Crystal	System	Theory	Remark	Result
dried non-crystalline SiO₂ with strained, surface-exposed Si and free OH at an areal density of 1.4 nm⁻²	C atom (in C2H3O2; bonded to 2 O and C) of reacted acetic acid (split into C2H3O2 (on Si) and H (on O)), adsorbate coverage of 0.69 per nm²	PBEsol ΔSCF on r2SCAN+rVV10 geometries	not checked against measurements; one small patch, and a learned potential made the glass; the surface is metastable, as it has a lower form; other products may be lower; less sure, as electrons probably drifted into a level that the hole pulls down	C 1s CLS vs. the C site with 2 O and one C as bonded neighbors in gas-phase AcOH -0.13 eV
amorphous Al₂O₃ with a surface OH density of 7.2 nm⁻²	C atom (bonded to 3 H and S) of intact adsorbed MeSH, adsorbate coverage of 0.90 per nm²	r2SCAN ΔSCF on r2SCAN+rVV10 geometries	not checked against measurements; one small patch, and a learned potential made the glass; the surface is metastable, as it has a lower form	core-level C 1s binding-energy shift (relative to C bonded to 3 H and S in gaseous MeSH) -0.51 eV; initial-state part of the C 1s shift (relative to C bonded to 3 H and S in gaseous MeSH) 0.55 eV; final-state (screening) part of the C 1s shift (relative to C bonded to 3 H and S in gaseous MeSH) -1.06 eV
bare W(110)	C atom (bonded to H and 2 O, and to W of the surface) of intact adsorbed HCOOH, coverage 0.88 per nm²	RPBE ΔSCF on r2SCAN+rVV10 geometries	not checked against measurements	C 1s XPS chemical shift with respect to C bound to H and 2 O in gas-phase HCOOH, aligned to the vacuum level by adding the adsorbate-free surface's work function -4.41 eV
dimerized (100) face of Si₀.₅Ge₀.₅, each dimer carrying OH on its silicon atom and H on its germanium atom, with the OH groups zigzagging from side to side along the row	C atom (in C5H8O2; bonded to O and 2 C, and to Ge of the surface) of reacted acetylacetone (enol) (inserted into a surface Ge-Si bond), adsorbate coverage of 0.82 per nm²	PBEsol ΔSCF on r2SCAN+rVV10 geometries	not checked against measurements; one random arrangement of the alloy; other products may be lower	C 1s core-electron binding energy shift (ΔCEBE) relative to C attached to O and 2 C in gas-phase 2,4-pentanedione, with bond lengths to heavy atoms of 1.25, 1.43 and 1.50 Å -2.31 eV
O-covered Ir(111) (0.25 ML, fcc sites, 2×2)	C atom (bonded to 3 H and S) of intact adsorbed MeSH, adsorbate coverage of 0.98 per nm²	r2SCAN ΔSCF on r2SCAN+rVV10 geometries	not checked against measurements	core-level C 1s binding-energy shift (relative to C bonded to 3 H and S in gaseous MeSH, after adding the adsorbate-free surface's work function) -1.14 eV; initial-state part of the C 1s shift (relative to C bonded to 3 H and S in gaseous MeSH, after adding the adsorbate-free surface's work function) 1.37 eV; final-state (screening) part of the C 1s shift (relative to C bonded to 3 H and S in gaseous MeSH, after adding the adsorbate-free surface's work function) -2.51 eV
Si(100)-(2×1), with one H on each dimer atom	C atom (in C6H18N3Sn; bonded to 3 H and N; one of 6 alike) of the adsorbed product of the step Si-H* + Sn(NMe2)4 → Si-Sn(NMe2)3* + HNMe2, coverage 0.85 per nm²	HSE06 ΔSCF on r2SCAN+rVV10 geometries	not checked against measurements; the product may have lower forms	C 1s BE shift vs. C bonded to 3 H and N in Sn(NMe2)4(g) -1.15 eV
Si₃N₄(0001) (β phase, NH₂: 6.0 nm⁻², NH: 6.0 nm⁻²)	C atom (in C12H27HfO3; bonded to 3 H and C; one of 9 alike) of the adsorbed product of the step N-H* + Hf(OtBu)4 → N-Hf(OtBu)3* + tBuOH, adsorbate coverage of 0.67 per nm²	PBEsol ΔSCF on r2SCAN+rVV10 geometries	not checked against measurements; the product may have lower forms	core-level C 1s binding-energy shift (relative to C bonded to 3 H and C in gaseous Hf(OtBu)4) -1.11 eV
(0001) face of ruthenium with 25% of its hcp hollows filled by oxygen in a 2×2 superstructure	C atom (in C7H5O2Ru; bonded to O and Ru, and to 3 Ru of the surface; one of 2 alike) of reacted RuCpEt(CO)2 (split into C7H5O2Ru (on Ru) and C2H5 (on Ru)), adsorbate coverage of 0.99 per nm²	r2SCAN ΔSCF on r2SCAN+rVV10 geometries	not checked against measurements; other products may be lower	core-level C 1s binding-energy shift (relative to C bonded to O and Ru in gaseous RuCpEt(CO)2, after adding the adsorbate-free surface's work function) -1.92 eV; initial-state part of the C 1s shift (relative to C bonded to O and Ru in gaseous RuCpEt(CO)2, after adding the adsorbate-free surface's work function) 1.17 eV; final-state (screening) part of the C 1s shift (relative to C bonded to O and Ru in gaseous RuCpEt(CO)2, after adding the adsorbate-free surface's work function) -3.09 eV
bare monoclinic ZrO2(-111)	C atom (bonded to 3 H and C; one of 2 alike) of intact adsorbed acetylacetone (enol), coverage 0.75 per nm²	HSE06 ΔSCF on r2SCAN+rVV10 geometries	not checked against measurements; at best metastable, as a reacted form is lower	C 1s core-level shift with respect to C bound to 3 H and one C in gas-phase acetylacetone, 1.50 Å from its non-hydrogen neighbour -1.09 eV
clean m-HfO₂(1̄11)	C atom (bonded to 2 H, C and Ga; C-C 1.53 Å, C-Ga 2.00 Å) of intact adsorbed GaEt3, adsorbate coverage of 0.76 per nm²	HSE06 ΔSCF on r2SCAN+rVV10 geometries	not checked against measurements	core-level C 1s binding-energy shift (relative to C bonded to 2 H, C and Ga in gaseous GaEt3) -0.79 eV
bare Rh(111)	C atom (in CO; bonded to O, and to 3 Rh of the surface) of the adsorbed product of the step Ru(dmbd)(CO)3 → Ru(dmbd)(CO)2* + CO* (dmbd = 2,3-dimethylbutadiene), coverage 1.01 per nm²	PBEsol ΔSCF on r2SCAN+rVV10 geometries	not checked against measurements; the product may have lower forms	shift in carbon 1s binding energy, after adding the work function of the surface without adsorbates, from that of carbon bonded to oxygen and ruthenium in Ru(dmbd)(CO)₃ vapor -2.30 eV
CoSi₂(111) (bare, Si-Co-Si termination)	C atom (bonded to 3 H and N; one of 8 alike) of intact adsorbed Sn(NMe2)4, adsorbate coverage of 0.91 per nm²	r2SCAN ΔSCF on r2SCAN+rVV10 geometries	not checked against measurements; partly dissociated, with a bond stretched by over 18%; at best metastable, as a reacted form is lower	Fermi-referenced carbon 1s binding energy plus the adsorbate-free surface's work function, minus the 1s binding energy of carbon bonded to 3 H and N in gaseous Sn(NMe2)4 -0.33 eV; carbon 1s binding-energy shift due to initial-state effects, relative to C bonded to 3 H and N in an isolated TDMASn molecule, aligned to vacuum by adding the adsorbate-free slab's work function 1.80 eV; final-state (screening) part of the C 1s shift (relative to C bonded to 3 H and N in gaseous Sn(NMe2)4, after adding the adsorbate-free surface's work function) -2.13 eV